* HgC₄N₂H₄Cl₂ (space group C2/m): r2SCAN+rVV10 shifted to the HSE06 gap refractive index at 589 nm (at 18° from c) 1.80, refractive index at 589 nm (along b) 1.92, refractive index at 589 nm (at 13° from a) 2.06
* Br₂Cl₄Fr₂Po (space group I4/mmm): r2SCAN shifted to the HSE06 gap with spin–orbit coupling refractive index at 589 nm (across c) 2.12, refractive index at 589 nm (along c) 2.38
* CuIrS₂ (space group C2/m): r2SCAN shifted to the HSE06 gap refractive index at 589 nm (at 5° from a) 4.04, refractive index at 589 nm (nearly perpendicular to the ab plane) 4.22, refractive index at 589 nm (along b) 4.69
* Cl₈CrH₂Tl (space group P1̄): r2SCAN+U+rVV10 shifted to the HSE06 gap refractive index at 589 nm (at 37° from a) 1.91, refractive index at 589 nm (at 39° from b) 1.98, refractive index at 589 nm (at 3° from c) 2.14
* La₂MgMnO₈Sr₂ (space group C2/m): r2SCAN+U shifted to the HSE06 gap refractive index at 589 nm (at 12° from c) 2.16, refractive index at 589 nm (along b) 2.19, refractive index at 589 nm (at 29° from a) 2.21
* O₆SnTeZn (space group P321): r2SCAN shifted to the HSE06 gap refractive index at 589 nm (across c) 1.99, refractive index at 589 nm (along c) 1.95
* C4H7CdIN2OS2 (space group P21/c): r2SCAN+rVV10 shifted to the HSE06 gap refractive index at 589 nm (at 24° from a) 1.82, refractive index at 589 nm (at 16° from c) 1.94, refractive index at 589 nm (along b) 2.04
* Cd₅PoS₄ (space group I4̄m2): r2SCAN+rVV10 shifted to the HSE06 gap refractive index at 589 nm (across c) 2.64, refractive index at 589 nm (along c) 2.72
* BiFeO(AsO4) (space group P-1): r2SCAN+U shifted to the HSE06 gap refractive index at 589 nm (nearly perpendicular to the ac plane) 2.08, refractive index at 589 nm (at 41° from a) 2.12, refractive index at 589 nm (at 47° from c) 2.15
* CsPtRbSe₂ (space group Imm2): r2SCAN+rVV10 shifted to the HSE06 gap refractive index at 589 nm (along a) 2.95, refractive index at 589 nm (along b) 2.53, refractive index at 589 nm (along c) 2.14
* TbOAt (space group P4/nmm): r2SCAN+rVV10 shifted to the HSE06 gap refractive index at 589 nm (across c) 2.41, refractive index at 589 nm (along c) 2.24
* ordered CdSn₀.₅Si₀.₅P₂ (space group I4̄): r2SCAN shifted to the HSE06 gap refractive index at 589 nm (across c) 3.65, refractive index at 589 nm (along c) 3.68
* Fe₃Cm(BO₃)₄ (space group R32): r2SCAN+U shifted to the HSE06 gap refractive index at 589 nm (across c) 2.04, refractive index at 589 nm (along c) 1.96
* CsNa3I4 (space group Cmmm): r2SCAN+rVV10 shifted to the HSE06 gap refractive index at 589 nm (along a) 1.86, refractive index at 589 nm (along b) 1.86, refractive index at 589 nm (along c) 1.85
* Sr2NpZrO6 (space group C2/m): r2SCAN shifted to the HSE06 gap refractive index at 589 nm (along b) 1.99, refractive index at 589 nm (at 16° from a) 1.99, refractive index at 589 nm (at 19° from c) 2.01
* FeO₁₄P₄V (space group P1): r2SCAN+U shifted to the HSE06 gap refractive index at 589 nm (at 38° from b) 2.02, refractive index at 589 nm (at 24° from a) 2.09, refractive index at 589 nm (at 40° from c) 2.35
* Cu2CrSe4 (space group I-42m): r2SCAN+rVV10 shifted to the HSE06 gap refractive index at 589 nm (across c) 3.70, refractive index at 589 nm (along c) 3.07
* CrO₄Sc (space group C222₁): r2SCAN+U shifted to the HSE06 gap refractive index at 589 nm (along a) 2.77, refractive index at 589 nm (along b) 2.56, refractive index at 589 nm (along c) 2.64
* Br₆K₂Na₃Tl (space group C2/m): r2SCAN shifted to the HSE06 gap with spin–orbit coupling refractive index at 589 nm (along b) 1.81, refractive index at 589 nm (at 52° from a) 1.82, refractive index at 589 nm (at 37° from c) 1.84
* Ag₂Br₆CdSn (space group R3): r2SCAN+rVV10 shifted to the HSE06 gap refractive index at 589 nm (across c) 2.34, refractive index at 589 nm (along c) 2.33
* AsCl₂PSr₄ (space group P2/m): r2SCAN+rVV10 shifted to the HSE06 gap refractive index at 589 nm (perpendicular to the bc plane) 2.51, refractive index at 589 nm (along c) 2.66, refractive index at 589 nm (along b) 2.68
* chalcopyrite AgAlS2 (space group I-42d): r2SCAN shifted to the HSE06 gap refractive index at 589 nm (across c) 2.38, refractive index at 589 nm (along c) 2.32; vs lab value: refractive index = 2.3 (chalcopyrite)
* CsLiPaTe₃ (space group P2₁/m): r2SCAN+rVV10 shifted to the HSE06 gap refractive index at 589 nm (at 27° from a) 2.27, refractive index at 589 nm (at 52° from c) 2.50, refractive index at 589 nm (at 28° from b) 2.51
* La₂O₆Se (space group C2/c): r2SCAN shifted to the HSE06 gap refractive index at 589 nm (perpendicular to the bc plane) 1.94, refractive index at 589 nm (along c) 1.96, refractive index at 589 nm (along b) 1.97